DFT results

formula & symmetry & theory & shear modulus of elasticity [GPa] & elastic modulus (E) [GPa] & negative ratio of transverse to axial strain & ρ [g/cm3] & bulk modulus of elasticity [GPa] & AU \\
\hline
PdSi3P2 & P1 & r²SCAN & 77.4 & 190 & 0.23 & 4.07 & 116 & 0.89 \\
Ag6GaSb & P4/mmm & r²SCAN & 23.0 & 63.8 & 0.38 & 9.59 & 92.3 & 0.37 \\
TiV2O7 & Pa-3 & r²SCAN & 38.6 & 97.4 & 0.26 & 2.77 & 67.8 & 0.24 \\
tetragonal MgWRh2 & P4/mmm, #123 & r²SCAN & 101 & 255 & 0.26 & 11.7 & 177 & 0.58 \\
ZrPdAu4 & C2/m & r²SCAN & 45.0 & 124 & 0.37 & 15.6 & 164 & 0.97 \\
tetragonal MgTa2Ir3 & P4/mmm, #123 & r²SCAN & 92.0 & 240 & 0.31 & 17 & 205 & 0.28 \\
tetragonal PdPt9Zn2 & P4/mmm, #123 & r²SCAN & 74.6 & 203 & 0.36 & 18.5 & 241 & 0.49 \\
Sn3IrS8 & C2/m & r²SCAN+rVV10 & 27.8 & 70.2 & 0.26 & 5.29 & 37.9 & 3.9 \\